rVV10 gives orthorhombic ordered W₀.₂₅Mo₀.₇₅Te₂ (Pmm2) (-1% biaxial strain in the (010) plane) an E_strain of 2.316 meV per atom and an average of the two in-plane principal stresses (tension taken as positive) of -1.416 GPa. DFT-PBE gives a sheet of HfSeTe (+2.4% biaxial strain in its plane) an ionization potential of 4.9 eV. HSE06@PBE gives LaLuAl2O6 (P4/mmm) a calculated smallest direct gap of 5.461 eV. DFT-PBEsol gives Li3Ru3PdO8 (R-3m) a spin polarization near E_F of -56.25 % and a maximum spin magnetic moment on a single atom of 0.702 Bohr magnetons.